HSE06 ΔSCF on r²SCAN+rVV10 geometries run on amorphous InGaZnO4 with 6.9 OH per nm², F atom (in ClF; bonded to Cl; accepting an H bond from O) of reacted ClF3 (split into ClF2O (with O from the slab, on In) and F (on In)), coverage 0.86 per nm² (remark: not checked against measurements; one small patch, and a learned potential made the glass; the surface is metastable, as it has a lower form; other products may be lower; less sure, as electrons probably drifted into a level that the hole pulls down) finished: F 1s XPS chemical shift from gas-phase ClF3 (reference averaged over its chemically distinct F atoms bonded to Cl) = -3.78 eV